Compound & Space group & Method & Density [g/cm³] & Energy above competing phases [meV/atom] & Cohesive energy [eV/atom] \\
\hline
Cs8Hf4AsF21 & P3m1 & DFT (r2SCAN) & 5.16 & 31 & 5.01 \\